## one In atom adsorbed on 6% biaxially tensile-strained free-standing pristine graphene
rev-vdW-DF2 on r2SCAN+rVV10 geometries results
remark: the same calculation in r2SCAN+rVV10 missed its lab check
binding energy (at its deepest site, against the free atom, positive if bound): 1.44 eV
energy relative to the free atom (at the transition state for passing through): 7.75 eV